{"formula": "cubic CuPtScMg", "sg": "F-43m, cubic", "case": "Pt-site Ga (GaPt), 1 out of 8", "xc": "GGA-PBEsol", "near-Fermi-level density of states (DOS, window half-width ≈ 0.4 eV) [states/eV per atom]": 0.514}
{"formula": "monoclinic Sn5Ge3Si4", "sg": "Pm, monoclinic", "case": "neutral missing Sn atom (VSn) (site 2 of 5), 24-atom supercell", "xc": "r²SCAN", "near-Fermi-level density of states (DOS, window half-width ≈ 0.4 eV) [states/eV per atom]": 0.230}
{"formula": "tetragonal ZnAuZr2", "sg": "I4/mmm, tetragonal", "xc": "vdW-DF3-opt2", "near-Fermi-level density of states (DOS, window half-width ≈ 0.4 eV) [states/eV per atom]": 0.970}
{"formula": "rhombohedral ZrCrCN", "sg": "R3m, rhombohedral", "case": "Zr-site Hf (HfZr), x_Hf = 25%", "xc": "WC", "remark": "not the ground state", "near-Fermi-level density of states (DOS, window half-width ≈ 0.4 eV) [states/eV per atom]": 0.456, "spin polarisation of the electronic states near the Fermi level [%]": 55.42, "total spin moment per cell [Bohr magnetons]": 9.655, "maximum local spin moment [Bohr magnetons]": 2.372}
{"formula": "hexagonal Zr2HfN3", "sg": "P-6m2, hexagonal", "case": "neutral missing N atom (VN) (site 3 of 3), 48-atom supercell", "xc": "HISS", "near-Fermi-level density of states (DOS, window half-width ≈ 0.4 eV) [states/eV per atom]": 0.212}
{"formula": "PtAu7", "sg": "Fm-3m", "case": "neutral Au vacancy (next to 12 Au), 32-atom cell", "xc": "optB88-vdW", "near-Fermi-level density of states (DOS, window half-width ≈ 0.4 eV) [states/eV per atom]": 0.324}
{"formula": "Ta2PtSe6", "case": "Ta-site Sn (SnTa) in a sheet, 1 out of 6", "xc": "GGA-PBEsol", "near-Fermi-level density of states (DOS, window half-width ≈ 0.4 eV) [states/eV per atom]": 0.268}
{"formula": "C15 V2Ta", "xc": "SG4", "near-Fermi-level density of states (DOS, window half-width ≈ 0.4 eV) [states/eV per atom]": 1.342}
{"formula": "cubic Ti4P3", "sg": "I-43d, cubic", "xc": "OFR2", "near-Fermi-level density of states (DOS, window half-width ≈ 0.4 eV) [states/eV per atom]": 0.697}
{"formula": "cubic Ru4YLa", "sg": "F-43m, cubic", "case": "neutral missing Ru atom (VRu), 24-atom supercell", "xc": "rev-vdW-DF2", "near-Fermi-level density of states (DOS, window half-width ≈ 0.4 eV) [states/eV per atom]": 1.257}
{"formula": "orthorhombic In6Rh5", "sg": "Immm, orthorhombic", "case": "In-site Pb (PbIn) (12-fold site), x_Pb = 8.33%", "xc": "HISS", "near-Fermi-level density of states (DOS, window half-width ≈ 0.4 eV) [states/eV per atom]": 0.285}
{"formula": "tetragonal Al2CuNiRu2", "sg": "P4mm, tetragonal", "case": "neutral missing Ni atom (VNi), 24-atom supercell", "xc": "HSE", "near-Fermi-level density of states (DOS, window half-width ≈ 0.4 eV) [states/eV per atom]": 0.630}
{"formula": "triclinic Mo13W2", "sg": "P-1, triclinic", "xc": "GGA-PBEsol", "near-Fermi-level density of states (DOS, window half-width ≈ 0.4 eV) [states/eV per atom]": 0.638}
{"formula": "tetragonal Ag3Au", "sg": "I4/mmm, tetragonal", "case": "Au-site Cu (CuAu), 1 out of 8", "xc": "HSEsol", "near-Fermi-level density of states (DOS, window half-width ≈ 0.4 eV) [states/eV per atom]": 0.229}
{"formula": "rhombohedral WTi2C2", "sg": "R3m, rhombohedral", "case": "W-site Mo (MoW), x_Mo = 25%", "xc": "rVV10", "near-Fermi-level density of states (DOS, window half-width ≈ 0.4 eV) [states/eV per atom]": 0.391}
{"formula": "rhombohedral PbRu8B9", "sg": "R3m, rhombohedral", "case": "dopants close together", "xc": "HSE12+SOC", "near-Fermi-level density of states (DOS, window half-width ≈ 0.4 eV) [states/eV per atom]": 0.182}